| compound | symmetry | case | functional | result |
|---|---|---|---|---|
| Cu7Ag | Cmmm | (010) surface, ending in 2 Cu over Cu and, on the other side, ending in CuAg over 2 Cu | DFT (r2SCAN) | mean surface energy 1.55 J/m²; mean tensile surface stress averaged over directions 2.2 N/m |
| Cu$_{2}$Al$_{2}$Te$_{3}$Se | C2, #5 | (20$\bar{1}$) surface, Cu termination above Se and, on the other side, Te termination above Al | r2SCAN+rVV10 | mean surface energy 0.58 J/m²; mean tensile surface stress averaged over directions -0.1 N/m |
| Sr$_{5}$Cd$_{2}$Sb$_{5}$F | Cmcm, #63 | (001) surface, half a layer of Sb termination above Sr and, on the other side, half a layer of Sb termination above Sr$_{2}$SbF | r2SCAN+rVV10 | mean surface energy 0.92 J/m²; mean tensile surface stress averaged over directions 0.6 N/m |
| Ti$_{8}$N$_{5}$ | P$\bar{4}$m2, #115 | (101) surface, half a layer of Ti termination above Ti$_{2}$N$_{2}$ and, on the other side, half a layer of Ti termination above Ti$_{2}$N | DFT (r2SCAN) | mean surface energy 2.47 J/m²; mean tensile surface stress averaged over directions 1.8 N/m |
| pyrite-type PtSb2 | Pa-3 | (110) surface, ending in Sb over PtSb and, on the other side, ending in PtSb over Sb | DFT (r2SCAN) | mean surface energy 1.18 J/m²; mean tensile surface stress averaged over directions 0.1 N/m |
| YPdPtSi2 | P4/nmm | (001) surface, ending in Y over Pt and, on the other side, ending in Si over 2 Pd | DFT (r2SCAN) | mean surface energy 1.75 J/m²; mean tensile surface stress averaged over directions 0.0 N/m |
| Zr$_{3}$Co$_{2}$CuAl$_{3}$ | P$\bar{6}$2m, #189 | (11$\bar{2}$0) surface, Al termination above 2 Zr and, on the other side, 2 Al termination above Co$_{2}$Cu | DFT (r2SCAN) | mean surface energy 2.19 J/m²; mean tensile surface stress averaged over directions 1.9 N/m |
| La$_{4}$Mg$_{7}$Ge$_{6}$ | C2/m, #12 | (001) surface, Mg termination above LaMg and, on the other side, LaMg termination above Ge | DFT (r2SCAN) | mean surface energy 0.93 J/m²; mean tensile surface stress averaged over directions 1.1 N/m |
| Pd$_{3}$In$_{7}$ | Im$\bar{3}$m, #229 | (110) surface, In termination above Pd and, on the other side, Pd termination above In | DFT (r2SCAN) | mean surface energy 0.92 J/m²; mean tensile surface stress averaged over directions 0.3 N/m |
| CuMg4O5 | I4/mmm | (001) surface, ending in CuO over MgO and, on the other side, ending in MgO over MgO, MgO and MgO | DFT (r2SCAN) | mean surface energy 1.04 J/m²; mean tensile surface stress averaged over directions 5.8 N/m |
| Ag2HgGeTe2Se2 | Fmm2 | (010) surface, ending in HgGeSe2 over Te and, on the other side, ending in Te over 2 Ag | r2SCAN+rVV10 | mean surface energy 0.45 J/m²; mean tensile surface stress averaged over directions 0.9 N/m |
| CoNb$_{3}$S$_{6}$ | P6$_{3}$22, #182 | (0001) surface, Co termination above 3 S and, on the other side, 3 S termination above 3 Nb | DFT (r2SCAN) | mean surface energy 0.64 J/m²; mean tensile surface stress averaged over directions -0.2 N/m |
| Y3NiZn3Ge2 | P-62m | (11-20) surface, ending in 2 Zn over NiGe2 and, on the other side, ending in Zn over 2 Y | DFT (r2SCAN) | mean surface energy 1.29 J/m²; mean tensile surface stress averaged over directions 0.9 N/m |
| KLiBeF$_{4}$ | P6$_{3}$, #173 | (10$\bar{1}$0) surface, F termination above 2 K and, on the other side, LiBeF$_{2}$ termination above F | DFT (r2SCAN) | mean surface energy 0.51 J/m²; filled surface states above valence top 1.28 eV; mean tensile surface stress averaged over directions 0.0 N/m |
| Sr$_{2}$CaMg | P4mm, #99 | (100) surface, SrCa termination above SrMg and, on the other side, SrMg termination above SrCa | DFT (r2SCAN) | mean surface energy 0.54 J/m²; mean tensile surface stress averaged over directions 0.2 N/m |
| cubic FeGe | - | (111) surface, Fe termination above Ge and, on the other side, Ge termination above 3 Fe | DFT (r2SCAN) | mean surface energy 1.27 J/m²; mean tensile surface stress averaged over directions 1.2 N/m |
| CdAlSbS | R3m, #160 | (01$\bar{1}$8) surface, half a layer of AlSb termination above CdS | r2SCAN+rVV10 | mean surface energy 0.76 J/m²; mean tensile surface stress averaged over directions 0.6 N/m |
| YRu$_{3}$Si$_{2}$ | P6/mmm, #191 | (0001) surface, 3 Ru termination above YSi$_{2}$ and, on the other side, YSi$_{2}$ termination above 3 Ru | DFT (r2SCAN) | mean surface energy 2.61 J/m²; mean tensile surface stress averaged over directions 1.8 N/m |
| Y$_{5}$Zn$_{4}$Al | P4/mmm, #123 | (001) surface, Zn termination above Y, Zn, Y, Zn, Y and Al and, on the other side, Y termination above Zn, Y and Al | DFT (r2SCAN) | mean surface energy 1.39 J/m²; mean tensile surface stress averaged over directions 1.1 N/m |
| γ-MoC | - | (10$\bar{1}$1) surface, C termination above Mo and, on the other side, Mo termination above C | DFT (r2SCAN) | mean surface energy 3.52 J/m²; mean tensile surface stress averaged over directions 4.4 N/m |
| CsMn2V2O7Cl | Pma2 | (001) surface, ending in Mn over Cl and, on the other side, ending in Cs over 2 O | r2SCAN+U | mean surface energy 0.49 J/m²; filled surface states above valence top 0.35 eV; mean tensile surface stress averaged over directions -0.7 N/m |
| KNd$_{2}$CuS$_{4}$ | Cmcm, #63 | (001) surface, S termination above Nd and, on the other side, KCuS termination above S | DFT (r2SCAN) | mean surface energy 0.51 J/m²; filled surface states above valence top 0.29 eV; mean tensile surface stress averaged over directions -0.1 N/m |
| V3PN | Cmcm | (001) surface, ending in V over N and, on the other side, ending in VP over V | DFT (r2SCAN) | mean surface energy 2.32 J/m²; mean tensile surface stress averaged over directions 4.2 N/m |
| Co$_{2}$ScSnO$_{6}$ | R3, #146 | (11$\bar{2}$0) surface, 2 O termination above O and, on the other side, O termination above 2 O | r2SCAN+U | mean surface energy 1.70 J/m²; filled surface states above valence top 0.63 eV; empty surface states below conduction bottom 0.26 eV; mean tensile surface stress averaged over directions 1.7 N/m |